Calculations on a neutral vacant tin site in TaSnSe4 (P-3m1, trigonal) (relative to the pure elements, supercell of 24 atoms) with SevenNet-l3i5 (machine-learned potential) (remark: doubtful: it includes the strain energy of another functional's geometry) yield an energy of formation of 2.9 eV.
Calculations on a neutral Si vacancy (site 1 of 5) in GeSi7 (Amm2) (32-atom cell, Si-rich) with r²SCAN (remark: doubtful: it includes the strain energy of another functional's geometry) yield an energy of formation of 3.8 eV.
Calculations on a neutral hydrogen interstitial defect in TaWN2 (Pmm2, orthorhombic) (relative to the pure elements, supercell of 24 atoms) with r²SCAN yield an energy of formation of 1.6 eV.
Calculations on a neutral I vacancy in CsCl-type CsI (Pm-3m) (32-atom cell, Cs-rich) with GGA-PBE yield an energy of formation of 0.3 eV.
Calculations on a neutral germanium-on-titanium antisite (8-fold site) in Ti5Ge3 (P63/mcm, hexagonal) (titanium-rich, 32 atoms/cell) with GGA-PBEsol yield an energy of formation of 4.1 eV.
Calculations on a neutral vacant sulfur site (site 2 of 2) in LiHS (Pcca, orthorhombic) (relative to the pure elements, supercell of 48 atoms) with GGA-PBE yield an energy of formation of 2.3 eV.
With LDA, we obtain for a neutral vacant germanium site in GeSb2Se2Te2 (R3m, rhombohedral) (relative to the pure elements, supercell of 28 atoms) (remark: doubtful: it includes the strain energy of another functional's geometry) an energy of formation of 1.6 eV.
With PET-OMAD-S (machine-learned potential), we obtain for a neutral gallium-on-phosphorus antisite in Ga2NP (P3m1, trigonal) (relative to the pure elements, supercell of 36 atoms) an energy of formation of 1.8 eV.
Calculations on a neutral nitrogen self-interstitial in B1 ZrN (zirconium-rich, 32 atoms/cell) with rSCAN (remark: doubtful: it includes the strain energy of another functional's geometry) yield an energy of formation of 6.6 eV.
Calculations on a neutral copper interstitial defect in halite (NaCl) (sodium-rich, 32 atoms/cell) with GGA-PBEsol yield an energy of formation of 4.1 eV.
Calculations on a neutral As vacancy in cristobalite-type BAsO4 (I-4) (30-atom cell, from the pure elements) with MACE-MPA-0+D3(BJ) (machine-learned potential) yield an energy of formation of 8.1 eV.
Calculations on a neutral indium-on-phosphorus antisite in ordered In0.5Al0.5P (P-4m2, tetragonal) (relative to the pure elements, supercell of 32 atoms) with SevenNet-0 (machine-learned potential) yield an energy of formation of 2.2 eV.
With MACE-MPA-0 (machine-learned potential), we obtain for a neutral vacant barium site in BaSrTiO4 (I4mm, tetragonal) (relative to the pure elements, supercell of 35 atoms) an energy of formation of 6.6 eV.
Calculations on a neutral vacant cobalt site in L10 CoPt (cobalt-rich, 32 atoms/cell) with MACE-MPA-0 (machine-learned potential) yield an energy of formation of 1.2 eV.
With GGA-PBE, we obtain for a neutral vacant oxygen site (2-fold site) in NaH6Al3Se2O14 (R-3m, rhombohedral) (relative to the pure elements, supercell of 26 atoms) (remark: doubtful: it includes the strain energy of another functional's geometry) an energy of formation of 0.9 eV.
With PW91, we obtain for a neutral lithium interstitial defect in BP (Imm2, orthorhombic) (in-plane strain: -1.2% biaxial, plane: (110), cell size: 32 atoms, μ_B at the B-rich limit) (remark: doubtful: it includes the strain energy of another functional's geometry) an energy of formation of 2.3 eV.